First-principles data

formula	symmetry	functional	bulk modulus [GPa]
triclinic Mg2Cd4SSe5	P1	DFT-PBEsol	52
orthorhombic Cs2AlH3F2	Amm2	DFT-PBEsol	22